- BeZnSi2As4 (C2, monoclinic): DFT (r2SCAN) mean electron effective mass 0.35 m_e
- Ca4BiTe2I (I4/mmm): vdW-DF2 (remark: doubtful) mean electron effective mass 0.38 m_e
- ZrPtSSe3 (Cm, monoclinic), 2D slab, 2L: rVV10 mean electron effective mass 0.42 m_e
- Ba2SrCaSe3S (P1, triclinic): hybrid DFT (HSE06) mean electron effective mass 0.41 m_e
- MgPb3S4 (R-3m, rhombohedral): DFT (r2SCAN) mean electron effective mass 0.29 m_e
- MgBeHg4S6 (Cm): DFT-LDA mean electron effective mass 0.09 m_e
- Ga2SeS (Imm2, orthorhombic), 2D slab, 2L: vdW-DF2 mean electron effective mass 0.18 m_e
- Ag4AlGa3Se8 (P1): DFT-LDA mean electron effective mass 0.07 m_e
- K3HSe2O8 (C2/m, monoclinic): AM05 mean electron effective mass 0.60 m_e
- CsKZn2As2 (P-3m1, trigonal): DFT (r2SCAN) mean electron effective mass 0.09 m_e
- Hf3ZrSe8 (R-3m, rhombohedral): HSE06+D3(BJ) mean electron effective mass 0.33 m_e
- Sr3CaGe2S8 (C2, monoclinic): DFT-LDA mean electron effective mass 0.59 m_e
- In2AlGa3Se6 (Cm, monoclinic): r2SCAN+D3(BJ) mean electron effective mass 0.28 m_e
- KTlCl2 (Fm-3m, cubic): DFT-LDA mean electron effective mass 0.48 m_e
- Lu3ScH4O4Se4 (Cm, monoclinic): BEEF-vdW mean electron effective mass 1.45 m_e
- Sc3Cu3Se4S2 (Cm, monoclinic): DFT (r2SCAN) (remark: doubtful) mean electron effective mass 0.76 m_e
- Cs2I3Br (Cm, monoclinic): mTASK (remark: doubtful) mean electron effective mass 2.01 m_e
- Mg2GaAl2InO8 (Cm): BEEF-vdW mean electron effective mass 0.31 m_e
- CuAuB2S4 (P1): WC (remark: doubtful) mean electron effective mass 0.71 m_e
- Ga2BiSbO8 (Cmmm): DFT (r2SCAN) mean electron effective mass 0.17 m_e
- ZrS2Br2 (P-1), sheet, 2 layers: HSE06+D3(BJ) mean electron effective mass 2.90 m_e
- K5Li3O4 (P-43m): DFT (r2SCAN) mean electron effective mass 0.46 m_e
- PbMn2I6 (C2/m): r2SCAN+D3(BJ) mean electron effective mass 1.35 m_e
- Sc4Cu3AgO8 (R-3m): DFT (PBEsol) mean electron effective mass 0.61 m_e